reaction Ta(N(CH3)2)(NH)* → Ta(HN(CH3)2)N* on N-terminated ε-TaN(10-11) by harmonic transition-state theory on r²SCAN+rVV10//rev-vdW-DF2 (remark: the same calculation in rev-vdW-DF2 missed its lab check on barriers) → log10 of the forward rate constant in s⁻¹ (200 °C) -3.9, log10 of the forward rate constant in s⁻¹ (300 °C) -0.8, log10 of the forward rate constant in s⁻¹ (400 °C) 1.5, log10 of the backward rate constant in s⁻¹ (300 °C) 3.1
amorphous Al$_{2}$O$_{3}$ with 7.2 OH/nm², reaction O-H* + SiCl4 → O-SiCl3* + HCl, in-plane cell area 1.11 nm², pressure of the gas 10 Pa by transition-state theory on rev-vdW-DF2//r²SCAN+rVV10 (remark: not checked against measurements; one patch of a glass that a learned potential made; other bonds change too; the slab has a lower form) → Arrhenius activation energy of desorption of the gaseous product (250 °C) 0.35 eV, log10 of the rate constant of desorption of the gaseous product in s⁻¹ (250 °C) 11.7
slab model of the monoclinic HfO$_{2}$ (-111) surface (P21/c, free-standing, 6 cation layers), bare, doped with 1 Si for Hf per 44 Å² cell, dopants in the second cation layer by r²SCAN+rVV10 (remark: not checked against measurements) → mean effective coordination number of Si 4.8, mean bond length of Si 1.772 Å, mean Bader charge of Si 3.19 e, mean change in the bond vectors far from the dopants 0.04 Å
monoclinic hafnium(IV) oxide (space group P2$_{1}$/c), silicon–oxygen defect pair ($\mathrm{Si_{Hf}}$–$\mathrm{O_{i}}$), O site (3 × Hf, 2.04–2.14 Å), q = -2 by r²SCAN → Bader charge of O (one atom 4.4 Å from the defect's centre) -1.50 e, Bader charge of Hf (one atom 4.7 Å from the defect's centre) 2.65 e, Bader charge of Hf (one atom 4.9 Å from the defect's centre) 2.64 e, Bader charge of O (one atom 5.1 Å from the defect's centre) -1.53 e, Bader charge of O (one atom 5.5 Å from the defect's centre) -1.31 e
CH$_{3}$C(O)CHCHCHCH* + O* → CH$_{2}$C(O)CHCHCHCH* + OH* on Rh(111) by harmonic transition-state theory on rev-vdW-DF2 (remark: this method missed its lab check on barriers; the barrier may be too low, as DFT didn't follow the whole path) → log10 of the forward rate constant in s⁻¹ (200 °C, per site at unit coverages) 2.6, log10 of the forward rate constant in s⁻¹ (300 °C, per site at unit coverages) 4.4, log10 of the forward rate constant in s⁻¹ (400 °C, per site at unit coverages) 5.7, log10 of the backward rate constant in s⁻¹ (300 °C, per site at unit coverages) 4.3
amorphous MgSiO3, reaction Si-O + H2O → Si-OH + H-O of one molecule with one Si-O bond, at one 1.55 Å bond picked for a low transition state, with the attacked Si bonded to 4 O, and the leaving O to 1 Si and 1 Mg at an angle of 151° to the bond by transition-state theory on r²SCAN+rVV10 (remark: not checked against measurements; a learned potential made the glass; other bonds change too; the search is unsure in glasses with a metal; includes the molecule's move from another atom, where it may react more easily; rough, as the saddle's unstable mode wasn't resolved; the attacked bond doesn't fully break; no tunnelling or back reaction) → log10 of the rate constant in s⁻¹ (once the molecule is beside the bond, 400 °C) 9.7, log10 of the rate constant in s⁻¹ (once the molecule is beside the bond, 900 °C) 11.3
gas-phase reaction SbH2(NCO) → SbH2 + NCO by a collision-limit estimate on CCSD(T)//PBE0-D3(BJ) (remark: not checked against measurements) → log10 of an upper bound on the high-pressure rate constant in s⁻¹ (200 °C) -16.3, log10 of an upper bound on the high-pressure rate constant in s⁻¹ (300 °C) -10.3, log10 of an upper bound on the high-pressure rate constant in s⁻¹ (400 °C) -6.2
rhombohedral LaAlO3 (space group R-3c), vacancy of O, in its lowest form at each charge by HSE06 (remark: rough, as the host's stress is far from linear; the supercell may bias an open shell's anisotropy; not checked against measurements) → lowest principal value of the elastic dipole (positive if it expands the crystal) (charge +1, Fermi level at the valence band top) -3.3 eV, middle principal value of the elastic dipole (positive if it expands the crystal) (charge +1, Fermi level at the valence band top) 0.3 eV, highest principal value of the elastic dipole (positive if it expands the crystal) (charge +1, Fermi level at the valence band top) 0.6 eV
hydrogen interstitial (H_i) in a-In-Ga-Zn-O with In:Ga:Zn = 2:1:1, average over samples, Fermi energy at the conduction band bottom, with respect to ½H$_{2}$ by HSE06 (relaxed in HSE06) (remark: a learned potential made the glass; the activation energy is too high, to judge by measurements) → lowest formation energy plus long-range migration barrier (charge +1) 0.15 eV
bare β-Si3N4(0001), C atom (bonded to 3 H and C) of intact adsorbed acetic acid, coverage 0.67 per nm² by r²SCAN+rVV10 (remark: the surface is metastable, as it has a lower form; at best metastable, as a reacted form is lower) → shortest bond length C-H 1.09 Å, longest bond length C-H 1.10 Å, bond length C-C 1.52 Å, height above the adsorbate-free surface's top heavy atom 2.1 Å
elementary step Al(CH$_{3}$)$_{2}$Cl* + Ti(CH$_{3}$)Cl$_{3}$* → Al(CH$_{3}$)$_{2}$Cl$_{2}$* + Ti(CH$_{3}$)Cl$_{2}$* on the Al-terminated (110) surface of γ-TiAl by harmonic transition-state theory on r²SCAN+rVV10//rev-vdW-DF2 (remark: the same calculation in rev-vdW-DF2 missed its lab check on barriers; the saddle is only one stage's, and another may be higher; DFT didn't follow the whole path; the slab's lower magnetic state isn't used) → log10 of the forward rate constant in s⁻¹ (200 °C, per site at unit coverages) 2.6, log10 of the forward rate constant in s⁻¹ (300 °C, per site at unit coverages) 4.6, log10 of the forward rate constant in s⁻¹ (400 °C, per site at unit coverages) 6.0
Ru (0001), bare, reaction Ru(dmbd)(CO)3 → C9H9O3Ru* + H* (by C-H scission; Ru(dmbd)(CO)3 = tricarbonyl(2,3-dimethylbutadiene)ruthenium) at a full inhibitor layer of bis(dimethylamino)dimethylsilane (bound by SiMe2(NMe2)2 → SiC6H17N2* + ½ H2; 1.9 per nm²), in-plane cell area 1.57 nm², pressure of the gas 10 Pa by transition-state theory on optB88-vdW//r²SCAN+rVV10 (remark: not checked against measurements; an unconfirmed saddle; the inhibitors move aside, over an unknown barrier; with estimated vibrations) → Arrhenius activation energy of the reaction from the adsorbed state (250 °C) 1.34 eV, log10 of the rate constant of the reaction from the adsorbed state in s⁻¹ (250 °C) -1.2, log10 of the reverse rate constant in s⁻¹ (250 °C) 6.1, log10 of the reaction probability per collision (250 °C) -14.1
transition state in the aqueous cleavage of the Ta-O bond of TaO(OH)2-OTaO(OH)2 (a cluster model of Ta2O5) by acid hydrolysis with H3O⁺, 6 further explicit waters, etchant at 1 mol/L, hydrolysis; at this point: Ta-O breaks by ωB97M-V/SMD//B3LYP-D4 → intrinsic atomic orbital charge on the central Ta 2.06 e, intrinsic atomic orbital charge on the leaving O -0.83 e
bare, unpassivated amorphous InGaZnO$_{4}$, Al atom (in CH3Al; bonded to C, and to 2 O of the surface) of the adsorbed product of the step AlMe2* → AlMe* + Me* (earlier: AlMe3 monomer dissociates at its bond to Me), surface coverage 0.86 nm⁻² by PBEsol ΔSCF on r²SCAN+rVV10 geometries (remark: not checked against measurements; one small patch, and a learned potential made the glass; the product may have lower forms) → core-level Al 2p3/2 binding-energy shift (relative to Al bonded to 3 C in gaseous AlMe3) 0.09 eV
P4mm PbTiO$_{3}$(001) ferroelectric capacitor with RuO$_{2}$-terminated SrRuO$_{3}$(001) top and bottom electrodes in short circuit, 17 cation planes thick, ending in PbO, cubic perovskite SrRuO3 strained to fit the film, abrupt single-domain model, with Sr in place of all the outermost cations at its top interface by r²SCAN+rVV10 (remark: not checked against measurements; carriers spilled into the film in r2SCAN+rVV10, so barriers and fields reflect a pinned band edge, not the interface) → voltage on the top electrode that makes both polarities equally stable (to first order) 0.09 V
the gas-phase dissociative electron attachment e⁻ + AlMeEt → AlEt + CH3⁻ by B2GP-PLYP-D3(BJ)//ωB97X-D3(BJ) (remark: not checked against measurements) → thermochemical threshold energy at 0 K 1.94 eV
4H-carborundum, substitutional magnesium impurity at the silicon site, 4H polytype, charge -1, spin 1/2, on the quasi-cubic site of Si, about Cs symmetry, nucleus: Si with 4 C at 1.85 to 1.89 Å, 1.85 Å from the atom with the most spin, mean of 2 alike by HSE06 (remark: the isotropic part lacks core polarization) → isotropic ²⁹Si hyperfine coupling a 28.5 MHz, axial ²⁹Si hyperfine coupling b (A∥ = a + 2b) 0.65 MHz
bare TiN(100), N atom (bonded to 2 C and Si, and to Ti of the surface) of intact adsorbed trimethyl(pyrrolidino)silane, coverage 0.86 per nm² by r²SCAN on r²SCAN+rVV10 geometries → Bader charge of N (ground state) -1.44 e
gaseous MoO2(NH2)⁺, cation of: amidodioxomolybdenum by ωB97M-V//ωB97X-D3(BJ) → ground-state spin multiplicity 1
MoO(NH)(ad) → Mo(NH)(ad) + O(ad) on β-Mo$_{2}$N(001) (Mo/N-terminated) by rev-vdW-DF2 (remark: this method puts whole depositions too far uphill; the program warned about an electronic state) → reaction energy (each species adsorbed separately) 1.60 eV
SiHI2 adsorbed on Si-terminated CoSi2(111) precovered with 4.0 (Cp) per nm², surface cell area 1.49 nm² by r²SCAN+rVV10//rev-vdW-DF2 (remark: the same calculation in rev-vdW-DF2 missed its lab check on clean surfaces; the layer rearranges into a higher form than its reference, and a lower one may exist) → formation energy (against HI(g), SiH4(g) and H2(g)) -1.23 eV
Mo(321) with adsorbed CO$_{2}$ by detailed balance with unit sticking on optB88-vdW//rev-vdW-DF2 (remark: the same calculation in rev-vdW-DF2 missed its lab check on binding energies) → log10 of the desorption rate constant in s⁻¹ (200 °C) -5.3, log10 of the desorption rate constant in s⁻¹ (300 °C) -1.5, log10 of the desorption rate constant in s⁻¹ (400 °C) 1.1
F_P substitutional impurity in free-standing 2D black phosphorus (phosphorene) by rev-vdW-DF2 → most stable charge with Fermi level in mid gap 0.00 e
a free-standing (110) film of 10 cation layers cut from zinc blende (F-43m) ZnO, indexed on a 4.5 × 4.5 × 4.5 Å cell, bare by r²SCAN+rVV10 (remark: not checked against measurements) → mean bond length in cation layer 1 (counted from the surface, mean of both faces) 1.877 Å, mean bond length in cation layer 2 (counted from the surface, mean of both faces) 1.968 Å, mean bond length in cation layer 3 (counted from the surface, mean of both faces) 1.972 Å, mean bond length in cation layer 4 (counted from the surface, mean of both faces) 1.969 Å, mean bond length in cation layer 5 (counted from the surface, mean of both faces) 1.968 Å
IrCl on the Si-terminated IrSi(011) surface (axes b < a < c) by rev-vdW-DF2 (remark: this method missed its lab check) → formation energy (against Ir(s), HCl(g) and H2(g)) -0.22 eV
gas-phase dissociative electron attachment e⁻ + RuMe3 → RuMe2 + CH3⁻ by ωB97M-V//ωB97X-D3(BJ) (remark: not checked against measurements) → thermochemical threshold energy at 0 K 2.35 eV
initially bare Al(110), after adsorbing 4.4 N per nm², reaction NH3(g) → N(surface) + 3/2 H2(g), 0.90 nm² cell by r²SCAN+rVV10 (remark: this method missed its lab check; a rebuilt layer, which a real surface needn't reach) → mean reaction energy (from zero up to this coverage) -0.75 eV
free pair of neutral potassium and silver atoms, lowest state found, head-on (180° c.m. scattering), c.m. energies by scalar-relativistic PBE0 (remark: not checked against measurements) → distance of closest approach (at 1 eV) 2.059 Å, distance of closest approach (at 3 eV) 1.882 Å, distance of closest approach (at 10 eV) 1.612 Å, distance of closest approach (at 30 eV) 1.345 Å, distance of closest approach (at 100 eV) 1.052 Å, distance of closest approach (at 300 eV) 0.813 Å
vacuum-separated Hf$_{0.5}$Zr$_{0.5}$O$_{2}$ (111) slab containing 5 cation planes and constructed from the non-centrosymmetric orthorhombic structure (space group Pca2_1), polar axis [001], Hf planes alternating with Zr planes, adsorbed F⁻ (positive face) and F on O sites (negative face), each at a coverage of 1 per 45 Å² by one-shot HSE06 on r²SCAN+rVV10 orbitals and geometries (remark: this method missed its lab check; the k-mesh can miss a band edge) → ionisation energy (from the bulk band edge, polarization's positive face) 8.43 eV, ionisation energy (from the bulk band edge, polarization's negative face) 7.93 eV
P at the fcc Ir Σ5 (310)[001] symmetric tilt GB, area per solute atom of 0.94 nm² by RPBE (remark: only its sign in r2SCAN was checked against measurements) → Rice-Wang change in the work of separation per solute atom (negative if embrittling) (solute at its most stable site on either fracture surface) -1.81 eV
(111) facet of SrF$_{2}$, reaction Sr(py)* + 2 F* → Sr vacancy + SrF2(py)(g) (py = pyridine) at a top Sr atom (originally bonded to 7 F), 1.29 nm² surface cell by ωB97M-V//r²SCAN+rVV10 (remark: not checked against measurements) → desorption energy of the etch product 6.51 eV
HCl on the Al/Sc-terminated (111) surface of Al$_{3}$Sc by detailed balance with unit sticking on rev-vdW-DF2 (remark: this method missed its lab check on binding energies; some starts fell apart, so it may be short-lived) → log10 of the desorption rate constant in s⁻¹ (200 °C) 10.0, log10 of the desorption rate constant in s⁻¹ (300 °C) 10.6, log10 of the desorption rate constant in s⁻¹ (400 °C) 10.9